Simulation summary

N dangling bond (backed by three Ga) with S in place of the N near the interface of Al2O3 on GaN(0001), Al<sub>2</sub>O<sub>3</sub>/GaN interface 2, nitrogen-polar (000-1) orientation of the GaN, 1.3 Å into the GaN
functional: r²SCAN
remark: one site in one model; shallow levels aren't counted
stable charge state q for E<sub>F</sub> anywhere in the GaN band gap: 0.00 e

CH<sub>2</sub>NH(ads) → CHNH(ads) + H(ads) on Si-terminated Mo<sub>3</sub>Si(110)
functional: harmonic transition-state theory on optB88-vdW//rev-vdW-DF2
remark: the same calculation in rev-vdW-DF2 missed its lab check on barriers
log10 k<sub>f</sub>(200 °C) in s⁻¹: 5.7
log10 k<sub>f</sub>(300 °C) in s⁻¹: 7.0
log10 k<sub>f</sub>(400 °C) in s⁻¹: 8.0
log10 of the reverse reaction rate per site in s⁻¹ at unit coverages and 300 °C: 10.7
log10 of the probability of reaction per surface impingement from the gas at 300 °C: 0.0

gaseous P(NMe2)2, name: bis(dimethylamido)phosphorus
functional: ωB97X-D3(BJ)
distance from central P to ligand N: 1.698 angstrom
angle subtended at P by two N atoms: 100 deg

low-density a-InGaZnO<sub>4</sub> model with ρ = 5.24 g·cm⁻³, O atom (bonded to 1 Ga and 3 Zn at 1.90 to 2.04 Å), non-defective cell, melt-quench realization 7
functional: r²SCAN with semicore states
remark: such values missed their lab check; a learned potential made the glass
NQCC C_Q for ¹⁷O: -1.34 MHz